## undercoordinated Si atom with a dangling bond and bonds to one Ge and two Si near the interface of nitrogen-incorporated SiO2 on Si0.75Ge0.25(110) constrained in plane to the Si lattice, 1.0 Å into the Si0.75Ge0.25 from interface 2, Fermi level at the VBM of Si0.75Ge0.25, against H2 molecules
r²SCAN results
remark: one site in one model; not checked against measurements
formation energy starting from the H-saturated site, charge state q = +1: 1.38 eV
formation energy starting from the H-saturated site, charge state q = 0: 1.10 eV
formation energy starting from the H-saturated site, charge state q = -1: 1.53 eV

## Si dangling bond back-bonded to two Si and one O near the HfSiO4/Si(001) interface, 0.6 Å into the Si from interface 2, the lower (001) face of Si against HfSiO4, Fermi level at the VBM of Si, against H2 molecules
HISS results
remark: one site in one model; not checked against measurements
formation energy starting from the H-saturated site, charge state q = +1: 0.84 eV
formation energy starting from the H-saturated site, charge state q = 0: 1.32 eV

## SiO2 on Si(110), Si dangling bond (backed by three Si, a centre of the Pb family) near the interface, 0.9 Å into the Si from interface 2, Fermi level at the VBM of Si, against H2 molecules
HISS results
remark: one site in one model; not checked against measurements
formation energy starting from the H-saturated site, charge state q = +1: 0.87 eV
formation energy starting from the H-saturated site, charge state q = 0: 1.11 eV
formation energy starting from the H-saturated site, charge state q = -1: 2.57 eV

## a Si dangling bond (backed by three C) near the interface of SiO2 on 4H-SiC(1-100), 0.4 Å into the 4H-SiC from interface 2, Fermi level at the VBM of 4H-SiC, against H2 molecules
HSE results
remark: one site in one model; not checked against measurements
formation energy starting from the H-saturated site, charge state q = +1: -0.90 eV
formation energy starting from the H-saturated site, charge state q = -1: 4.38 eV